First-principles data

At the EAM (force field) level, Pt₇Pd [Fm-3m, #225] (12 GPa) shows a mean atomic volume of 14.4 Å³ per atom.